Calculated properties

We ran PBEsol (partly with r²SCAN force constants) + T-matrix and Boltzmann transport on the point defect Cl<sub>C</sub> in zincblende SiC (charge +1, no free-carrier scattering) (remark: the same calculation in r2SCAN missed its lab check on dopants that give free carriers; the defect's scattering is probably a little low; may not be converged in the phonon mesh; from a small supercell, whose images affect the defect strongly) and found that its threshold defect concentration (lowering the lattice thermal conductivity at 300 K by 10%) is 3.3e+18 cm⁻³ and its threshold defect concentration (lowering the lattice thermal conductivity at 300 K by 50%) is 7.3e+19 cm⁻³. When the point defect Mg<sub>B</sub> in c-BN (charge -1, no free-carrier scattering) is calculated with r²SCAN + T-matrix and Boltzmann transport (remark: this method missed its lab check on dopants that give free carriers; the defect's scattering is probably a little low), the threshold defect concentration (lowering the lattice thermal conductivity at 300 K by 10%) is 4.1e+18 cm⁻³ and the threshold defect concentration (lowering the lattice thermal conductivity at 300 K by 50%) is 8.4e+19 cm⁻³. We ran HSE06 (partly with r²SCAN force constants) + T-matrix and Boltzmann transport on the point defect Bi<sub>Mg</sub> in rocksalt MgO (charge +1, no free-carrier scattering) (remark: the same calculation in r2SCAN missed its lab check on dopants that give free carriers; the defect's scattering is probably a little low) and found that its threshold defect concentration (lowering the lattice thermal conductivity at 300 K by 10%) is 1.1e+19 cm⁻³ and its threshold defect concentration (lowering the lattice thermal conductivity at 300 K by 50%) is 1.7e+20 cm⁻³. We ran PBEsol (partly with r²SCAN force constants) + T-matrix and Boltzmann transport on the point defect Sb<sub>Al</sub> in sapphire (Al<sub>2</sub>O<sub>3</sub>) (neutral, averaged over directions) (remark: the same calculation in r2SCAN missed its lab check; may not be converged in the phonon mesh) and found that its threshold defect concentration (lowering the lattice thermal conductivity at 300 K by 10%) is 1.6e+19 cm⁻³ and its threshold defect concentration (lowering the lattice thermal conductivity at 300 K by 50%) is 3e+20 cm⁻³. When the point defect Pt<sub>Al</sub> in wurtzite AlN (charge -3, Pt relaxed off the site, no free-carrier scattering, averaged over directions) is calculated with HSE06 (partly with r²SCAN force constants) + T-matrix and Boltzmann transport (remark: the same calculation in r2SCAN missed its lab check on dopants that give free carriers; the defect's scattering is probably a little low), the threshold defect concentration (lowering the lattice thermal conductivity at 300 K by 10%) is 1.1e+18 cm⁻³ and the threshold defect concentration (lowering the lattice thermal conductivity at 300 K by 50%) is 2.1e+19 cm⁻³. We ran HSE06 (partly with r²SCAN force constants) + T-matrix and Boltzmann transport on the point defect B<sub>i</sub> in cubic diamond (C) (charge -1, no free-carrier scattering) (remark: the same calculation in r2SCAN missed its lab check on dopants that give free carriers; from a small supercell, whose images affect the defect strongly) and found that its threshold defect concentration (lowering the lattice thermal conductivity at 300 K by 10%) is 2.3e+18 cm⁻³ and its threshold defect concentration (lowering the lattice thermal conductivity at 300 K by 50%) is 3.6e+19 cm⁻³. We ran PBEsol (partly with r²SCAN force constants) + T-matrix and Boltzmann transport on the point defect Fe<sub>Zn</sub> in Ga1 In1 O4 Zn1 [R3m, #160] (ordered model, charge +2, 4 unpaired electrons, no free-carrier scattering, averaged over directions) (remark: the same calculation in r2SCAN missed its lab check on dopants that give free carriers; the defect's scattering is probably a little low; leaves out scattering by the defect's spin or reorientation; the real, disordered material conducts heat much less well) and found that its threshold defect concentration (lowering the lattice thermal conductivity at 300 K by 10%) is 4.2e+19 cm⁻³ and its threshold defect concentration (lowering the lattice thermal conductivity at 300 K by 50%) is 9.2e+20 cm⁻³. We ran HSE06 (partly with r²SCAN force constants) + T-matrix and Boltzmann transport on the point defect C<sub>Hf</sub> in m-HfO<sub>2</sub> (neutral, C relaxed off the site, like an interstitial beside a vacancy, averaged over directions) (remark: the same calculation in r2SCAN missed its lab check; the host's anharmonic force constants fit less well than usual) and found that its threshold defect concentration (lowering the lattice thermal conductivity at 300 K by 10%) is 2.4e+19 cm⁻³ and its threshold defect concentration (lowering the lattice thermal conductivity at 300 K by 50%) is 3.5e+20 cm⁻³. We ran PBEsol (partly with r²SCAN force constants) + T-matrix and Boltzmann transport on the point defect W<sub>In</sub> in c-In<sub>2</sub>O<sub>3</sub> (C2-symmetric In site, charge +3, no free-carrier scattering) (remark: the same calculation in r2SCAN missed its lab check on dopants that give free carriers; the defect's scattering is probably a little low) and found that its threshold defect concentration (lowering the lattice thermal conductivity at 300 K by 10%) is 3.4e+19 cm⁻³ and its threshold defect concentration (lowering the lattice thermal conductivity at 300 K by 50%) is 6.9e+20 cm⁻³. We ran HSE06 (partly with r²SCAN force constants) + T-matrix and Boltzmann transport on Hf on Ga's site in β-Ga2O3 [C2/m] (octahedral Ga site, charge +1, no free-carrier scattering, averaged over directions) (remark: the same calculation in r2SCAN missed its lab check on dopants that give free carriers; the defect's scattering is probably a little low) and found that its threshold defect concentration (lowering the lattice thermal conductivity at 300 K by 10%) is 4e+19 cm⁻³ and its threshold defect concentration (lowering the lattice thermal conductivity at 300 K by 50%) is 9.1e+20 cm⁻³. We ran r²SCAN + T-matrix and Boltzmann transport on the point defect Cl<sub>N</sub> in wurtzite GaN (charge +2, no free-carrier scattering, averaged over directions) (remark: this method missed its lab check on dopants that give free carriers; the defect's scattering is probably a little low) and found that its threshold defect concentration (lowering the lattice thermal conductivity at 300 K by 10%) is 6.5e+18 cm⁻³ and its threshold defect concentration (lowering the lattice thermal conductivity at 300 K by 50%) is 1e+20 cm⁻³. When the point defect In<sub>Si</sub> in c-Si (charge -1, no free-carrier scattering) is calculated with PBEsol (partly with r²SCAN force constants) + T-matrix and Boltzmann transport (remark: the same calculation in r2SCAN missed its lab check on dopants that give free carriers), the threshold defect concentration (lowering the lattice thermal conductivity at 300 K by 10%) is 3.1e+18 cm⁻³ and the threshold defect concentration (lowering the lattice thermal conductivity at 300 K by 50%) is 8.3e+19 cm⁻³.